Simulation summary

| Crystal | Symmetry | Method | Elastic Debye temperature θ_D [K] |
|---|---|---|---|
| La₄PAsBiSb | P2/m | HSE06 hybrid DFT | 252.5 |